First-principles data

- Ga3Al2As5 in R3m: DFT (PBE) lattice constant a 4.061 Å, lattice constant c 49.71 Å, density 4.476 g/cm³, mean distance to the nearest neighbour 2.485 Å